DFT results

[r2SCAN+rVV10] amorphous Si₃N₄, surface groups: 4.3 NH₂/nm² + 4.3 NH/nm², MoCl5 adsorbed on a full inhibitor layer of methanesulfonic acid (bound by MeSO3H + NH2* → CH3SO3* + NH3; 3.4 per nm²), surface cell area 1.16 nm² (remark: one patch of a glass that a learned potential made; the slab has a lower form): nearest-neighbour distance from the molecule's Mo to inhibitor O = 2.23 Å, height of the precursor Mo atom above the topmost heavy atom of the undisturbed layer = 1.4 Å, sum of the Bader net atomic charges over the adsorbed molecule = -0.08 e